Cs2PbZn [No. 63] by DFT-HSE06 -> theoretical bandgap 0.7 eV
AuInLa [No. 189] by DFT-r2SCAN -> size of the In NMR quadrupolar coupling CQ 109 MHz, highest NQR transition frequency for In 18.1 MHz
C28H34N8O4Se2 [P-1] by r2SCAN+rVV10 shifted to the HSE06 gap -> long-wavelength index of refraction 1.87, high-frequency dielectric constant 3.51, refractive index at 589 nm 1.95, optical birefringence (λ → ∞) 0.521, double refraction for 589 nm light 0.619, Abbe's number 12
Bi4Se5S [C2/m] by r2SCAN+rVV10 -> bulk modulus 34 GPa